Compound	Space group	Theory	Result
intermetallic La2CuGaAl6	P4mm	DFT (r2SCAN)	unscreened free-carrier plasma energy ħω_p 2.91 eV; smallest eigenvalue of the unscreened plasma frequency tensor 2.53 eV; lowest plasmon energy 13.68 eV; LSPR quality factor −ε′/ε″ (λ = 633 nm) 0.12; percentage of solar radiation absorbed by an opaque slab 37 %; light transmittance τv of a 10 nm layer 18 %
La8As3PSe4	R-3m	r2SCAN+rVV10	unscreened free-carrier plasma energy ħω_p 4.05 eV; smallest eigenvalue of the unscreened plasma frequency tensor 3.93 eV; lowest plasmon energy 1.48 eV; energy width of the transparent range above the plasmon 0.54 eV; percentage of solar radiation absorbed by an opaque slab 58 %; light transmittance τv of a 10 nm layer 68 %
LuNiPb	P-62m	DFT (r2SCAN)	unscreened free-carrier plasma energy ħω_p 3.25 eV; smallest eigenvalue of the unscreened plasma frequency tensor 1.70 eV; lowest plasmon energy 13.99 eV; percentage of solar radiation absorbed by an opaque slab 43 %; light transmittance τv of a 10 nm layer 25 %; spectral extent of optical hyperbolicity 0.09 eV
potassium yttrium copper phosphide KYCu2P2	P-3m1	DFT (r2SCAN)	unscreened free-carrier plasma energy ħω_p 1.90 eV; smallest eigenvalue of the unscreened plasma frequency tensor 0.18 eV; lowest plasmon energy 0.68 eV; energy width of the transparent range above the plasmon 0.82 eV; percentage of solar radiation absorbed by an opaque slab 64 %; light transmittance τv of a 10 nm layer 33 %
radium niobium oxide RaNbO3	Pm-3m	DFT (r2SCAN)	unscreened free-carrier plasma energy ħω_p 4.55 eV; lowest plasmon energy 2.09 eV; energy width of the transparent range above the plasmon 2.51 eV; LSPR quality factor −ε′/ε″ (λ = 633 nm) 2.6; percentage of solar radiation absorbed by an opaque slab 40 %; light transmittance τv of a 10 nm layer 98 %
intermetallic Ca5Mg2In	Pbam	DFT (r2SCAN)	unscreened free-carrier plasma energy ħω_p 2.81 eV; smallest eigenvalue of the unscreened plasma frequency tensor 2.59 eV; lowest plasmon energy 9.72 eV; LSPR quality factor −ε′/ε″ (λ = 633 nm) 1.1; percentage of solar radiation absorbed by an opaque slab 29 %; light transmittance τv of a 10 nm layer 48 %
intermetallic Sr2Pd3	Cmce	DFT (r2SCAN)	unscreened free-carrier plasma energy ħω_p 2.93 eV; smallest eigenvalue of the unscreened plasma frequency tensor 2.59 eV; lowest plasmon energy 7.87 eV; percentage of solar radiation absorbed by an opaque slab 50 %; light transmittance τv of a 10 nm layer 35 %; spectral extent of optical hyperbolicity 0.00 eV
Ag5Ge2O6	P-31m	DFT (r2SCAN)	unscreened free-carrier plasma energy ħω_p 2.36 eV; smallest eigenvalue of the unscreened plasma frequency tensor 1.21 eV; interband transition threshold 0.95 eV; percentage of solar radiation absorbed by an opaque slab 72 %; light transmittance τv of a 10 nm layer 73 %; spectral extent of optical hyperbolicity 0.37 eV
LaIr2Ge2	P4/nmm	DFT (r2SCAN)	unscreened free-carrier plasma energy ħω_p 3.82 eV; smallest eigenvalue of the unscreened plasma frequency tensor 1.99 eV; lowest plasmon energy 16.28 eV; percentage of solar radiation absorbed by an opaque slab 45 %; light transmittance τv of a 10 nm layer 29 %; spectral extent of optical hyperbolicity 0.00 eV
intermetallic Zn7Ga5	C2/m	DFT (r2SCAN)	unscreened free-carrier plasma energy ħω_p 8.14 eV; smallest eigenvalue of the unscreened plasma frequency tensor 6.27 eV; lowest plasmon energy 13.13 eV; LSPR quality factor −ε′/ε″ (λ = 633 nm) 1.2; percentage of solar radiation absorbed by an opaque slab 14 %; light transmittance τv of a 10 nm layer 8 %
intermetallic LaPd3Pt2	P6/mmm	DFT (r2SCAN)	unscreened free-carrier plasma energy ħω_p 4.52 eV; smallest eigenvalue of the unscreened plasma frequency tensor 3.48 eV; lowest plasmon energy 7.55 eV; LSPR quality factor −ε′/ε″ (λ = 633 nm) 0.18; percentage of solar radiation absorbed by an opaque slab 37 %; light transmittance τv of a 10 nm layer 20 %
nickel aluminum silicide Ni2AlSi	P63/mmc	DFT (r2SCAN)	unscreened free-carrier plasma energy ħω_p 5.86 eV; smallest eigenvalue of the unscreened plasma frequency tensor 4.70 eV; lowest plasmon energy 19.48 eV; percentage of solar radiation absorbed by an opaque slab 44 %; light transmittance τv of a 10 nm layer 26 %; spectral extent of optical hyperbolicity 0.00 eV
CaMg8Ga4	I4/mmm	DFT (r2SCAN)	unscreened free-carrier plasma energy ħω_p 5.79 eV; smallest eigenvalue of the unscreened plasma frequency tensor 4.73 eV; lowest plasmon energy 12.14 eV; LSPR quality factor −ε′/ε″ (λ = 633 nm) 0.96; percentage of solar radiation absorbed by an opaque slab 22 %; light transmittance τv of a 10 nm layer 18 %
intermetallic BaMg5Sn2	Immm	DFT (r2SCAN)	unscreened free-carrier plasma energy ħω_p 2.06 eV; smallest eigenvalue of the unscreened plasma frequency tensor 1.84 eV; lowest plasmon energy 11.22 eV; percentage of solar radiation absorbed by an opaque slab 43 %; light transmittance τv of a 10 nm layer 16 %; spectral extent of optical hyperbolicity 0.00 eV
intermetallic CaIrZnAl	Amm2	DFT (r2SCAN)	unscreened free-carrier plasma energy ħω_p 3.71 eV; smallest eigenvalue of the unscreened plasma frequency tensor 2.00 eV; lowest plasmon energy 14.24 eV; LSPR quality factor −ε′/ε″ (λ = 633 nm) 0.39; percentage of solar radiation absorbed by an opaque slab 39 %; light transmittance τv of a 10 nm layer 29 %
intermetallic Ca3Sn5	Cmcm	DFT (r2SCAN)	unscreened free-carrier plasma energy ħω_p 3.20 eV; smallest eigenvalue of the unscreened plasma frequency tensor 2.79 eV; lowest plasmon energy 12.73 eV; LSPR quality factor −ε′/ε″ (λ = 633 nm) 0.12; percentage of solar radiation absorbed by an opaque slab 39 %; light transmittance τv of a 10 nm layer 17 %
NiBa2SbN	P4/mmm	r2SCAN+rVV10	unscreened free-carrier plasma energy ħω_p 3.91 eV; smallest eigenvalue of the unscreened plasma frequency tensor 0.79 eV; lowest plasmon energy 9.35 eV; interband transition threshold 0.92 eV; percentage of solar radiation absorbed by an opaque slab 56 %; light transmittance τv of a 10 nm layer 55 %
intermetallic BaAgAu4	F-43m	DFT (r2SCAN)	unscreened free-carrier plasma energy ħω_p 4.19 eV; lowest plasmon energy 9.32 eV; LSPR quality factor −ε′/ε″ (λ = 633 nm) 0.80; percentage of solar radiation absorbed by an opaque slab 39 %; light transmittance τv of a 10 nm layer 40 %; average interband ε₂ between 800 and 2500 nm 33
intermetallic ZrPdAl2	P4/mmm	DFT (r2SCAN)	unscreened free-carrier plasma energy ħω_p 4.82 eV; smallest eigenvalue of the unscreened plasma frequency tensor 4.74 eV; lowest plasmon energy 17.45 eV; percentage of solar radiation absorbed by an opaque slab 42 %; light transmittance τv of a 10 nm layer 26 %; spectral extent of optical hyperbolicity 0.00 eV
Ba2Ag6Zn3	P-62m	DFT (r2SCAN)	unscreened free-carrier plasma energy ħω_p 4.07 eV; lowest plasmon energy 7.78 eV; LSPR quality factor −ε′/ε″ (λ = 633 nm) 0.74; percentage of solar radiation absorbed by an opaque slab 33 %; light transmittance τv of a 10 nm layer 29 %; spectral extent of optical hyperbolicity 0.00 eV
lithium protactinium cobalt hydride Li2PaCoH8	P2/m	DFT (r2SCAN)	unscreened free-carrier plasma energy ħω_p 1.58 eV; smallest eigenvalue of the unscreened plasma frequency tensor 1.16 eV; lowest plasmon energy 17.05 eV; percentage of solar radiation absorbed by an opaque slab 76 %; light transmittance τv of a 10 nm layer 86 %; spectral extent of optical hyperbolicity 0.00 eV
Zr3Ag2In4	C2/m	DFT (r2SCAN)	unscreened free-carrier plasma energy ħω_p 3.02 eV; smallest eigenvalue of the unscreened plasma frequency tensor 2.15 eV; lowest plasmon energy 13.33 eV; percentage of solar radiation absorbed by an opaque slab 48 %; light transmittance τv of a 10 nm layer 30 %; spectral extent of optical hyperbolicity 0.00 eV
ScTeSe	Cmcm	r2SCAN+rVV10	unscreened free-carrier plasma energy ħω_p 3.52 eV; smallest eigenvalue of the unscreened plasma frequency tensor 1.18 eV; lowest plasmon energy 1.47 eV; interband transition threshold 0.73 eV; energy width of the transparent range above the plasmon 0.00 eV; percentage of solar radiation absorbed by an opaque slab 63 %
intermetallic MgRh6Bi4	P-6m2	DFT (r2SCAN)	unscreened free-carrier plasma energy ħω_p 2.70 eV; smallest eigenvalue of the unscreened plasma frequency tensor 2.58 eV; lowest plasmon energy 16.70 eV; percentage of solar radiation absorbed by an opaque slab 46 %; light transmittance τv of a 10 nm layer 23 %; spectral extent of optical hyperbolicity 0.00 eV
La4PNSe2	P2/m	r2SCAN+rVV10	unscreened free-carrier plasma energy ħω_p 3.08 eV; smallest eigenvalue of the unscreened plasma frequency tensor 2.66 eV; lowest plasmon energy 1.61 eV; energy width of the transparent range above the plasmon 0.00 eV; percentage of solar radiation absorbed by an opaque slab 64 %; light transmittance τv of a 10 nm layer 78 %
FeCoGaAl	I-4m2	DFT (r2SCAN)	unscreened free-carrier plasma energy ħω_p 3.33 eV; lowest plasmon energy 18.59 eV; LSPR quality factor −ε′/ε″ (λ = 633 nm) 0.00; percentage of solar radiation absorbed by an opaque slab 48 %; light transmittance τv of a 10 nm layer 27 %; spectral extent of optical hyperbolicity 0.00 eV
nickel silver oxide Ni3AgO	Pm-3m	DFT (r2SCAN)	unscreened free-carrier plasma energy ħω_p 3.11 eV; percentage of solar radiation absorbed by an opaque slab 52 %; light transmittance τv of a 10 nm layer 35 %; average interband ε₂ between 800 and 2500 nm 20
tantalum ruthenium arsenide Ta2Ru5As	Pbam	DFT (r2SCAN)	unscreened free-carrier plasma energy ħω_p 2.57 eV; smallest eigenvalue of the unscreened plasma frequency tensor 2.20 eV; percentage of solar radiation absorbed by an opaque slab 43 %; light transmittance τv of a 10 nm layer 14 %; spectral extent of optical hyperbolicity 0.00 eV; average interband ε₂ between 800 and 2500 nm 36
vanadium ruthenium boride V2RuB2	Cmmm	DFT (r2SCAN)	unscreened free-carrier plasma energy ħω_p 5.13 eV; smallest eigenvalue of the unscreened plasma frequency tensor 4.50 eV; percentage of solar radiation absorbed by an opaque slab 40 %; light transmittance τv of a 10 nm layer 16 %; spectral extent of optical hyperbolicity 0.00 eV; average interband ε₂ between 800 and 2500 nm 36
intermetallic Mg2Rh2Zn	P4/mbm	DFT (r2SCAN)	unscreened free-carrier plasma energy ħω_p 2.96 eV; smallest eigenvalue of the unscreened plasma frequency tensor 2.18 eV; lowest plasmon energy 13.55 eV; LSPR quality factor −ε′/ε″ (λ = 633 nm) 0.11; percentage of solar radiation absorbed by an opaque slab 43 %; light transmittance τv of a 10 nm layer 31 %
strontium calcium germanide SrCa2Ge4	Immm	DFT (r2SCAN)	unscreened free-carrier plasma energy ħω_p 3.62 eV; smallest eigenvalue of the unscreened plasma frequency tensor 2.47 eV; lowest plasmon energy 13.27 eV; percentage of solar radiation absorbed by an opaque slab 56 %; light transmittance τv of a 10 nm layer 38 %; spectral extent of optical hyperbolicity 0.00 eV
intermetallic La4PdIn	C2/c	DFT (r2SCAN)	unscreened free-carrier plasma energy ħω_p 2.12 eV; smallest eigenvalue of the unscreened plasma frequency tensor 1.94 eV; lowest plasmon energy 10.82 eV; LSPR quality factor −ε′/ε″ (λ = 633 nm) 0.39; percentage of solar radiation absorbed by an opaque slab 36 %; light transmittance τv of a 10 nm layer 25 %